First-principles data

When Ti₆LiC₅O₂ (space group No. 160) is calculated with r²SCAN, the phonon-limited resistivity at 300 K along the best direction in r2SCAN, with any correction for spin-orbit coupling is 24.14 μΩ cm.

When MgBiY₃Se₃ (space group No. 221) is calculated with r2SCAN+rVV10, the volume is 25.7 Å³/atom.

When potassium iodate (KIO₃) (space group No. 161) is calculated with r²SCAN, the energy of formation is -0.99 eV/atom. In the lab, KIO3 (P1) shows a formation enthalpy of -508 kJ/mol, or -1.05 eV/atom (298 K).

We ran r²SCAN on Pt₃Zn₂O₈ (space group No. 160) and found that its net moment is 0.00 μB/atom.

We ran HSE on AlGaHgSiAs₄ (space group No. 7) and found that its calculated least direct gap is 1.54 eV and its calculated band gap with spin-orbit coupling is 1.44 eV.

We ran perturbation theory (r2SCAN) on marcasite-type ruthenium ditelluride (space group No. 58) (temperature: 300, bands: hse06, carriers: electrons, doping: 19) and found that its electronic permittivity, as AMSET was given it is 17.7.

When PbLuMn2Te8 (space group P4mm) (wavelength: 633, thickness: 10) is calculated with GGA-PBEsol, the redness a* less yellowness b* is 9.0.

We ran r²SCAN on HfTe (space group No. 187) and found that its density is 10.80 g/cm³, its energy above competing phases is 42 meV/atom and its states at Fermi level is 0.09 per eV per atom.

We ran r2SCAN+rVV10 on Sn₃MgSb₃Te (space group No. 221) and found that its bulk modulus is 55 GPa.

When lead(IV) sulfide (PbS₂) (space group No. 164) is calculated with r2SCAN+rVV10, the energy of formation is -0.09 eV/atom.

We ran r2SCAN's bands fitted to HSE06's (with spin-orbit coupling) on ScTlSe₂ (space group No. 194) (temperature: 900, bands: hse06, carriers: electrons, doping: 19) and found that its band gap of the bands used, in HSE06 with spin-orbit coupling is 0.91 eV.

When the (100) surface of LiSbO2 (space group Pbcn) is calculated with r2SCAN+rVV10, the ionization energy is 5.71 eV.